Computed values

With LAK, we obtain for the neutral Zn vacancy in rhombohedral Mg2YPd4Zn (R-3m, #166) (calculated in a cell of 32 atoms) an electronic density of states near the Fermi level (within about 0.4 eV) of 0.406 states/eV per atom. Calculations on Zn substituting for As in Ni5As (C2/m) (1 in 6) with N12 yield an electronic density of states near the Fermi level (within about 0.4 eV) of 1.431 states/eV per atom, a DOS spin polarization near E_F of -7.77 %, a net magnetic moment of the simulation cell (spin only) of 2.167 μB and a maximum local spin moment of 0.147 μB. Calculations on a Ti substitutional on Cr in hexagonal TaCrB4 (P6/mmm, #191) (1 out of 4) with PBEsol+SOC yield an electronic density of states near the Fermi level (within about 0.4 eV) of 0.375 states/eV per atom, a net magnetic moment of the simulation cell (spin only) of 4.746 μB, a maximum local spin moment of 1.587 μB and a largest single-atom μ_orb (magnitude) of 0.005 μB. Calculations on the neutral Sr vacancy in tetragonal Sr2Au4GaAl3 (P-4m2, #115) (calculated in a cell of 30 atoms) with r²SCAN yield an electronic density of states near the Fermi level (within about 0.4 eV) of 0.450 states/eV per atom. Calculations on Ru substituting for Mn in Heusler Co2MnGa (Fm-3m) (1 in 8) with r²SCAN yield an electronic density of states near the Fermi level (within about 0.4 eV) of 0.714 states/eV per atom, a DOS spin polarization near E_F of 3.35 %, a net magnetic moment of the simulation cell (spin only) of 35.68 μB and a maximum local spin moment of 3.066 μB. Calculations on a Zr substitutional on Co in cubic Laves phase NbCo2 (6.25% Zr substitution) with HSE yield an electronic density of states near the Fermi level (within about 0.4 eV) of 0.805 states/eV per atom. Calculations on a neutral Zr-on-Ta antisite in ZrTiTa2Si8 (Amm2) (36-atom cell) with GGA-PBEsol (remark: doubtful: it relaxed to a cell whose proportions differ from the given one's by over 8%) yield an electronic density of states near the Fermi level (within about 0.4 eV) of 0.398 states/eV per atom. Calculations on a neutral Nb self-interstitial in cubic Rb2NbCl6 (Fm-3m, #225) (calculated in a cell of 36 atoms) with r2SCAN+SOC yield an electronic density of states near the Fermi level (within about 0.4 eV) of 0.723 states/eV per atom. With GGA-PBEsol, we obtain for a Mg substitutional on Cu (site 2 of 2) in trigonal Ni2Ag2Cu2Al9 (P3m1, #156) (1 out of 6) an electronic density of states near the Fermi level (within about 0.4 eV) of 0.254 states/eV per atom. Calculations on a neutral Hf-on-Al antisite (site 2 of 4) in Sc3HfAl8 (Cm) (36-atom cell) with r2SCAN+D3(BJ)+SOC yield an electronic density of states near the Fermi level (within about 0.4 eV) of 0.531 states/eV per atom. With GGA-PBEsol, we obtain for the neutral vanadium vacancy in hexagonal Ta2VN3 (P-6m2, #187) (calculated in a cell of 24 atoms) an electronic density of states near the Fermi level (within about 0.4 eV) of 0.355 states/eV per atom, a DOS spin polarization near E_F of 18.63 %, a net magnetic moment of the simulation cell (spin only) of 1.357 μB and a maximum local spin moment of 0.413 μB. Calculations on rhombohedral La6RhCo (R-3, #148) with SOGGA yield an electronic density of states near the Fermi level (within about 0.4 eV) of 1.160 states/eV per atom. Calculations on trigonal Hf2Ti2SSe7 (P3m1, #156) with HSEsol (remark: doubtful: the average over energy may be far from the value at the Fermi level itself, and can even change the other way) yield an electronic density of states near the Fermi level (within about 0.4 eV) of 0.070 states/eV per atom. Calculations on trigonal Ti2Pt2SSe7 (P3m1, #156) with optB88-vdW yield an electronic density of states near the Fermi level (within about 0.4 eV) of 0.352 states/eV per atom. Calculations on orthorhombic Nb2WMoSi8 (Cmm2, #35) with r2SCAN+SOC yield an electronic density of states near the Fermi level (within about 0.4 eV) of 0.247 states/eV per atom. With AM05, we obtain for Hf2Zn2Ga (P4/mbm) an electronic density of states near the Fermi level (within about 0.4 eV) of 0.457 states/eV per atom.